Computed values

DFT-HSE06 run on RuCoCsF6 (space group P-1, No. 2) finished: calculated E_g = 2.50 eV
DFT-HSE06 run on α-VTeO4 finished: calculated E_g = 3.41 eV
DFT-r2SCAN run on CaCuO5As (space group P2_12_12_1, No. 19) finished: calculated E_g = 0.78 eV
DFT-r2SCAN run on ThPN3 (space group Cmcm, No. 63) finished: calculated E_g = 3.46 eV
DFT-HSE06 run on Ag3As2Se4 (space group C2/c) finished: calculated E_g = 0.00 eV
DFT-HSE06 run on Sr4Al6CrO16 (space group I-4m2) finished: calculated E_g = 4.07 eV
DFT-HSE06 run on CrPaP2O8 (space group C2/m, No. 12) finished: calculated E_g = 3.15 eV
DFT-r2SCAN run on AgPd2Ca3 (space group Cmmm, No. 65) finished: calculated E_g = 0.00 eV
DFT-HSE06 run on CrAuSe2 (space group R-3m, No. 166) finished: calculated E_g = 1.20 eV
DFT-HSE06 run on UHg2Rb2Br6 (space group C2/m, No. 12) finished: calculated E_g = 2.31 eV
DFT-HSE06 run on In2PoS2 (space group I4_1md, No. 109) finished: calculated E_g = 2.08 eV
DFT-HSE06 run on La5O4F7 (space group C2, No. 5) finished: calculated E_g = 6.45 eV
DFT-HSE06 run on ordered Rb0.25Na0.75NO3 (space group R32, No. 155) finished: calculated E_g = 4.95 eV
DFT-r2SCAN run on AgSr2Ba6 (space group P-6m2, No. 187) finished: calculated E_g = 0.00 eV
DFT-r2SCAN run on Ga6In12Ag (space group R-3, No. 148) finished: calculated E_g = 0.00 eV
DFT-HSE06 run on TlTiO5P (space group Pnna, No. 52) finished: calculated E_g = 3.58 eV
DFT-r2SCAN run on Rh2Ge3 (space group C2/m, No. 12) finished: calculated E_g = 0.00 eV
DFT-HSE06 run on RhGaMgO4 (space group P4_122, No. 91) finished: calculated E_g = 3.73 eV
DFT-HSE06 run on UTl2F7 (space group C2/c, No. 15) finished: calculated E_g = 3.66 eV
DFT-r2SCAN run on NbCs6F12 (space group R-3, No. 148) finished: calculated E_g = 0.00 eV
DFT-HSE06 run on PbZn2(BO3)2 (space group Pccn) finished: calculated E_g = 5.07 eV
r2SCAN+rVV10 run on Pb2SbI (space group R-3m, No. 166) finished: calculated E_g = 0.09 eV
DFT-HSE06 run on Ga2SrAs2 (space group P6_3/mmc, No. 194) finished: calculated E_g = 0.36 eV
DFT-HSE06 run on C4H8CdO6 (space group P21/c) finished: calculated E_g = 6.33 eV
DFT-r2SCAN run on ZnAuCu2Y4 (space group R-3m, No. 166) finished: calculated E_g = 0.00 eV
DFT-HSE06 run on Sr(SH)Cl (space group C2/m) finished: calculated E_g = 5.06 eV
r2SCAN+rVV10 run on C13H13N3O3 (space group P-1) finished: calculated E_g = 1.38 eV
DFT-r2SCAN run on Cu5CoSc6 (space group Immm, No. 71) finished: calculated E_g = 0.00 eV
DFT-HSE06 run on ZrSe2O6 (space group P-3m1, No. 164) finished: calculated E_g = 5.41 eV
DFT-HSE06 run on C8H6ClF3N2O4 (space group P-1) finished: calculated E_g = 4.25 eV
DFT-HSE06 run on Sc2Sr2BaO6 (space group I4/mmm, No. 139) finished: calculated E_g = 3.36 eV
DFT-HSE06 run on Ni2Co(PO4)2 (space group P21) finished: calculated E_g = 4.75 eV